1. elementary step Al(N(CH₃)₂)2Br* → Al(N(CH₃)₂)Br* + N(CH₃)₂* on the Al termination of γ-TiAl(110): RPBE//rev-vdW-DF2 (remark: this method puts whole depositions too far uphill) reaction energy (each species adsorbed separately) -0.02 eV
2. Al(CH₃)₃* fragmentation step giving Al(CH₃)₂* + CH₃* on an Cu(111) slab: RPBE//rev-vdW-DF2 (remark: this method puts whole depositions too far uphill) reaction energy (each species adsorbed separately) 0.05 eV
3. reaction Mo(PhMe)* + O* → Mo* + cyclo[C(CH3)(O)CHCHCHCHCH]* on Mo(110): optB88-vdW//rev-vdW-DF2 (remark: this method puts whole depositions too far uphill) reaction energy (each species adsorbed separately) 1.74 eV
4. splitting of chemisorbed CH₂CHCH into adsorbed CHCHCH and a hydrogen adatom on Si-terminated CoSi₂(111): r²SCAN+rVV10//rev-vdW-DF2 (remark: not checked against measurements) reaction energy (each species adsorbed separately) 0.05 eV
5. splitting of chemisorbed TiCl₄ into adsorbed TiCl₃ and a chlorine adatom on Al-terminated Al₃Ti(110): r²SCAN+rVV10//rev-vdW-DF2 (remark: this method puts whole depositions too far uphill; may include the slab's own magnetism) reaction energy (each species adsorbed separately) 0.31 eV
6. reaction Al(C2H5)2(Cp)* → Al(C2H5)2* + (Cp)* on Al/Ir-terminated IrAl(110): RPBE//rev-vdW-DF2 (remark: this method puts whole depositions too far uphill) reaction energy (each species adsorbed separately) -0.04 eV
7. reaction Ru(acac)* + O* → Ru(CH3C(O)CHC(CH2)O)* + OH* on Ru(10-15), acac: acetylacetonate: RPBE//rev-vdW-DF2 (remark: this method puts whole depositions too far uphill) reaction energy (each species adsorbed separately) -0.18 eV
8. surface step SiH₂OC(CH₃)(CHC(CH₃)(O))* → SiHOC(CH₃)(CHC(CH₃)(O))* + H* on the Ni(111) surface: RPBE//rev-vdW-DF2 (remark: not checked against measurements) reaction energy (each species adsorbed separately) -0.41 eV
9. amorphous HfO₂ surface with an OH density of 6.7 nm⁻², reaction O-H* + Hf(NMe2)4 → O-Hf(NMe2)3* + HNMe2 (Hf(NMe2)4 = tetrakis(dimethylamido)hafnium) at a full inhibitor layer of trimethoxy(phenyl)silane (bound by SiPh(OMe)3 + H* → SiC8H11O2* + CH4O; 2.5 per nm²), less one molecule per cell,, 1.19 nm² supercell: r²SCAN+rVV10 (remark: not checked against measurements; a surface atom is drawn up, over an unknown barrier; one patch of a glass that a learned potential made; the reference layer relaxed to a lower form) reaction energy (from the separated reactants to the adsorbed products) -0.96 eV, reaction energy (from the separated reactants to the separated products) -0.72 eV
10. amorphous SiO2 with 4.1 OH per nm², reaction [CH3O3S]* + Hf(NMe2)4 → NMe2* + [CH3O3S]Hf(NMe2)3 (Hf(NMe2)4 = tetrakis(dimethylamido)hafnium) at a full inhibitor layer of methanesulfonic acid (bound by MeSO3H + OH* → CH3SO3* + H2O; 3.4 per nm²), less one molecule per cell,, 1.45 nm² cell: rev-vdW-DF2//r²SCAN+rVV10 (remark: not checked against measurements; one patch of a glass that a learned potential made; the separated products may be too high; the slab has a lower form) reaction energy (from the separated reactants to the separated products) -0.69 eV
11. disordered RuO2 layer on Ru(0001), with 3.8 OH per nm² (a model of ruthenium's native oxide), reaction OH* + H2 → H* + H2O, 1.57 nm² cell: RPBE//r²SCAN+rVV10 (remark: not checked against measurements; its electronic state is in doubt; one patch of a glass that a learned potential made) reaction energy (from the separated reactants to the adsorbed products) -0.38 eV, reaction energy (from the separated reactants to the separated products) 0.23 eV, desorption energy of the gaseous product 0.61 eV
12. amorphous Al₂O₃ surface with an OH density of 7.2 nm⁻², reaction [C5H7O2]* + Mo(NMe2)4 → NMe2* + [C5H7O2]Mo(NMe2)3* (Mo(NMe2)4 = tetrakis(dimethylamido)molybdenum) at a full inhibitor layer of acetylacetone (enol) (bound by Hacac + OH* → C5H7O2* + H2O; 3.6 per nm²), 1.11 nm² supercell: rev-vdW-DF2//r²SCAN+rVV10 (remark: not checked against measurements; in the adsorbed product the ligand only bridges to the surface; one patch of a glass that a learned potential made; the slab has a lower form) reaction energy (from the separated reactants to the adsorbed products) 1.48 eV
13. reaction Ni(Me-amd)* → Ni(CH3NC(CH3)NCH2)* + H* on Al/Ni-terminated NiAl(110), Me-amd: N,N'-dimethylacetamidinate: r²SCAN+rVV10//rev-vdW-DF2 (remark: this method puts whole depositions too far uphill) reaction energy (each species adsorbed separately) 0.25 eV
14. splitting of chemisorbed Mo(OH) into adsorbed MoO and a hydrogen adatom on Si-terminated MoSi₂(112) with the tetragonal structure: optB88-vdW//rev-vdW-DF2 (remark: this method puts whole depositions too far uphill) reaction energy (each species adsorbed separately) -0.39 eV
15. bare alpha-MoO₃(010), ligand transfer O* + NbCl5 → O-NbCl4* + Cl*, which hands Cl to a top Mo atom (originally bonded to 6 O), 1.29 nm² surface cell: r²SCAN+rVV10 (remark: not checked against measurements; other bonds change too; the slab may be too thin) reaction energy (from the separated reactants to the product, at the best site found) 0.30 eV
16. otherwise adsorbate-free GaN(10-10) surface, reaction In(CH3)2* → InCH3* + CH3* (decomposition of an adsorbed fragment; the group's CH3 moves to a surface Ga atom that is three or more bonds from its site, and its In atom bonds to a surface N atom that is two bonds from its site) at two bonded surface atoms (Ga-H and N-In(CH3)2), 1.32 nm² surface cell: rev-vdW-DF2//r²SCAN+rVV10 (remark: not checked against measurements; the surface rearranged as it relaxed) reaction energy -0.27 eV, reaction energy (to the product, at the best site found) -0.85 eV
17. reaction Rh(EtCp)(chd)* → Rh(cyclo[CH2CHCHCHCHCH])(EtCp)* + H* on Rh(111), chd: 1,3-cyclohexadiene: rev-vdW-DF2 (remark: this method puts whole depositions too far uphill) reaction energy (each species adsorbed separately) -2.26 eV
18. the reaction H2* + Br* → HBr* + H* on Al-terminated Al3Ta(110): RPBE//rev-vdW-DF2 (remark: not checked against measurements) reaction energy (each species adsorbed separately) 1.55 eV
19. NH₂/NH-terminated amorphous Si₃N₄ (4.3 NH₂/nm², 4.3 NH/nm²), reaction N-H* + Ru(EtCp)2 → N-Ru(EtCp)* + EtCpH (Ru(EtCp)2 = bis(ethylcyclopentadienyl)ruthenium) at a full inhibitor layer of methanesulfonic acid (bound by MeSO3H + NH2* → CH3SO3* + NH3; 3.4 per nm²), 1.16 nm² supercell: ωB97M-V//r²SCAN+rVV10 (remark: not checked against measurements; its edge-sharing tetrahedra may be unusually reactive; one patch of a glass that a learned potential made; the slab has a lower form) reaction energy (from the separated reactants to the adsorbed products) 2.70 eV, reaction energy (from the separated reactants to the separated products) 3.13 eV
20. amorphous hydrogenated silicon nitride (SiN:H) with 20 atomic percent hydrogen (simulation cell Si₄₄N₆₂H₂₆), reaction Si-N + H2S → Si-SH + H-N of one molecule with one Si-N bond, at one 1.79 Å bond picked for a low transition state, for a low product and as typical, with the attacked Si bonded to 1 H and 3 N, and the leaving N to 1 H and 2 Si at angles of 109° and 136° to the bond: PBE0-D3(BJ) on r²SCAN+rVV10 geometries (remark: the same calculation in r2SCAN+rVV10 missed its lab check on reaction energies; the glass is a bond-switching model; includes a lasting rearrangement of the glass) reaction energy (from the free gas and the empty glass, negative if favourable) -1.36 eV
21. Al(111) with 0.9 F per nm² on its terrace, etch step *AlF + *F → AlF2(g) (the Al is an adatom, and takes F from the terrace), 1.10 nm² cell: rev-vdW-DF2//r²SCAN+rVV10 (remark: not checked against measurements; the initial surface has a lower form) reaction energy (to the adsorbed products, before desorption) -0.65 eV
22. Cl/Si(100)-(2×1) at one Cl per dimer atom, reaction Cl* + SiH3Me → H* + SiH2MeCl (SiH3Me = methylsilane), 1.18 nm² supercell: ωB97M-V//r²SCAN+rVV10 (remark: not checked against measurements) reaction energy (from the separated reactants to the adsorbed products) -0.28 eV, reaction energy (from the separated reactants to the separated products) -0.13 eV
23. bare W(110) surface, reaction Mo(NtBu)2(NMe2)2 → Mo(NtBu)2(NMe2)* + NMe2* (Mo(NtBu)2(NMe2)2 = bis(tert-butylimido)bis(dimethylamido)molybdenum) at a full inhibitor layer of trimethoxy(propyl)silane (bound by Si(nPr)(OMe)3 → SiC5H13O2* + CH2O* + ½ H2; 2.0 per nm²), less one molecule per cell,, 1.48 nm² supercell: rev-vdW-DF2//r²SCAN+rVV10 (remark: not checked against measurements; the reference layer relaxed to a lower form) reaction energy (from the separated reactants to the adsorbed products) -1.35 eV
24. reaction SiHCH₃* → CH₃* + SiH* on Ru/Si-terminated CsCl-type RuSi(110): RPBE//rev-vdW-DF2 (remark: not checked against measurements) reaction energy (each species adsorbed separately) 0.98 eV